{"compound": "2H-copper(I) aluminate", "space_group": "P63/mmc", "method": "PET-OMat-S (machine-learned potential)", "lowest zone-center optical phonon frequency (negative if imaginary) [cm-1]": 67.29}
{"compound": "InBPSb", "space_group": "Pmm2", "method": "PBEsol", "lowest zone-center optical phonon frequency (negative if imaginary) [cm-1]": 55.28}
{"compound": "Ge5Si3", "space_group": "P3m1", "system": "biaxially strained by +1.5% in the (0001) plane", "method": "Tersoff (force field)", "lowest zone-center optical phonon frequency (negative if imaginary) [cm-1]": 77.27}
{"compound": "Cd2TeSe", "space_group": "P-4m2", "system": "biaxially strained by -4.5% in the (001) plane", "method": "PBE", "lowest zone-center optical phonon frequency (negative if imaginary) [cm-1]": 33.92}
{"compound": "BiAlS3", "space_group": "R3c", "system": "pressurized to 0.5 GPa", "method": "PBEsol", "lowest zone-center optical phonon frequency (negative if imaginary) [cm-1]": 63.52, "average high-frequency dielectric constant": 10.80}
{"compound": "SnF2 (tin difluoride)", "space_group": "P41212", "system": "uniaxial strain ∥ [100]: -1.6%", "method": "PET-OMat-S (machine-learned potential)", "lowest zone-center optical phonon frequency (negative if imaginary) [cm-1]": 35.59}
{"compound": "InGaSSe", "space_group": "P3m1", "method": "MACE-MPA-0+D3(BJ) (machine-learned potential)", "lowest zone-center optical phonon frequency (negative if imaginary) [cm-1]": 20.00}
{"compound": "zincblende indium monophosphide", "space_group": "F-43m", "system": "biaxially strained by +1.2% in the (001) plane", "method": "GFN1-xTB (tight binding)", "lowest zone-center optical phonon frequency (negative if imaginary) [cm-1]": 326.5}
{"compound": "W2O3S3", "space_group": "Cmm2", "method": "PET-OMat-S+D3(BJ) (machine-learned potential)", "remark": "doubtful: it relaxed to a cell whose proportions differ from the given one's by over 8%", "lowest zone-center optical phonon frequency (negative if imaginary) [cm-1]": -31.19}
{"compound": "ZnGa6SiN8", "space_group": "P-42m", "method": "GFN1-xTB (tight binding)", "lowest zone-center optical phonon frequency (negative if imaginary) [cm-1]": 70.97}
{"compound": "SnSSe", "system": "freestanding sheet, in-plane ε_xx = ε_yy = +0.8%", "method": "PBE", "lowest zone-center optical phonon frequency (negative if imaginary) [cm-1]": 125.8}
{"compound": "Ge4S3Te", "space_group": "R-3m", "method": "PET-OMAD-S (machine-learned potential)", "lowest zone-center optical phonon frequency (negative if imaginary) [cm-1]": -93.61}
{"compound": "Al3Sn", "space_group": "I4/mmm", "method": "PBEsol", "lowest zone-center optical phonon frequency (negative if imaginary) [cm-1]": 102.5}
{"compound": "Mo4RuCo", "space_group": "R-3m", "method": "PET-OMat-S (machine-learned potential)", "lowest zone-center optical phonon frequency (negative if imaginary) [cm-1]": 71.97}
{"compound": "half-Heusler ScNiBi", "method": "PBE", "lowest zone-center optical phonon frequency (negative if imaginary) [cm-1]": 172.0}
{"compound": "GaInPSb", "space_group": "R3m", "system": "+1.6% uniaxial strain along [0001]", "method": "PET-MAD-S 1.6 (machine-learned potential)", "lowest zone-center optical phonon frequency (negative if imaginary) [cm-1]": 53.60}
{"compound": "SnGe3", "space_group": "P63mc", "system": "biaxially strained by +1% in the (0001) plane", "method": "PBEsol", "lowest zone-center optical phonon frequency (negative if imaginary) [cm-1]": 37.79}
{"compound": "Be2RuPt", "space_group": "P4/mmm", "system": "pressurized to 2 GPa", "method": "CHGNet 0.3.0 (machine-learned potential)", "lowest zone-center optical phonon frequency (negative if imaginary) [cm-1]": 57.86}
{"compound": "Ru2CoPdSi8", "space_group": "R3m", "method": "MACE-MPA-0 (machine-learned potential)", "lowest zone-center optical phonon frequency (negative if imaginary) [cm-1]": 42.36}
{"compound": "NbWTe4", "system": "sheet, -1.5% biaxial strain in its plane", "method": "PBE", "lowest zone-center optical phonon frequency (negative if imaginary) [cm-1]": 66.12}
{"compound": "SnPb2Si3Ge6", "space_group": "P31m", "system": "biaxially strained by -2.4% in the (0001) plane", "method": "LDA", "lowest zone-center optical phonon frequency (negative if imaginary) [cm-1]": 43.05}
{"compound": "Li2TaPO6", "space_group": "R-3", "method": "PBE", "lowest zone-center optical phonon frequency (negative if imaginary) [cm-1]": 110.2}
{"compound": "Ta2O5", "space_group": "Cmmm", "system": "+1% uniaxial strain along [010]", "method": "PBE", "lowest zone-center optical phonon frequency (negative if imaginary) [cm-1]": -28.87}
{"compound": "2H-tungsten(IV) selenide", "space_group": "P63/mmc", "system": "under uniaxial strain of +1.6% in the [1-100] direction, other dimensions fixed", "method": "MACE-MPA-0+D3(BJ) (machine-learned potential)", "lowest zone-center optical phonon frequency (negative if imaginary) [cm-1]": 20.20}